Simulation summary

formula & space group & system & method & remark & result \\
\hline
Y₂PdInSn₄ intermetallic & #123 & -3% uniaxial deformation along [110] & DFT-PBEsol & - & density of states within about 0.2 eV of the Fermi level 0.478 states/eV per atom; energy relative to the unstrained cell 5.553 meV/atom; uniaxial stress, positive in tension -2.783 GPa \\
tin silicide (Sn₅Si₃) & #156 & (0001) plane strained biaxially by -0.75% & GFN1-xTB (tight binding) & - & energy relative to the unstrained cell 0.821 meV/atom; mean in-plane stress, positive in tension -0.579 GPa \\
Ni₅Pd₃ intermetallic & #139 & (001) plane strained biaxially by -0.5% & MACE-MPA-0 (machine-learned potential) & - & energy relative to the unstrained cell 0.403 meV/atom; mean in-plane stress, positive in tension -1.026 GPa \\
cubic PbCsF₃ & - & - & DFT-PBE & - & calculated band gap 2.66 eV \\
barium iron titanium oxide (BaFe₂TiO₆) & #146 & +1% uniaxial deformation along [0001] & rigid-ion Morse (force field) & - & energy relative to the unstrained cell 0.823 meV/atom; uniaxial stress, positive in tension 2.212 GPa \\
InGaPSb & P3m1 & - & MACE-MPA-0 (machine-learned potential) & - & volume 28.7 Å³ per atom \\
Sn₂GeSi & #160 & uniaxial ε_[0001] = -3%, ε⊥ = 0 & DFT (LDA) & - & mean distance to the nearest neighbour 2.529 Å; shortest distance from Ge to its first shell of neighbours 2.506 Å; longest distance from Ge to its first shell of neighbours 2.578 Å \\
lithium scandium oxide (LiScO₂) & #62 & - & SevenNet-0 (machine-learned potential) & without LO-TO splitting & top optical phonon 653 cm⁻¹ \\
Al₂SbAs & #115 & - & PET-MAD-S 1.6 (machine-learned potential) & - & volume 26.1 Å³ per atom \\
niobium nitride (NbN) & #186 & - & DFT-PBEsol & doubtful: it includes the strain energy of another functional's geometry & energy relative to the rocksalt structure 283.5 meV/atom \\
Cr3Te4 & C2/m & no spin & DFT-PBEsol & - & volume 19.2 Å³ per atom \\
strontium vanadium arsenide (SrVAs₂) & #139 & - & DFT-PBEsol & - & density 5.734 g/cm³; mean distance to the nearest neighbour 2.705 Å; lattice constant a 3.803 Å; lattice constant c 23.10 Å; mean distance from the As site to its first shell of neighbours 2.803 Å \\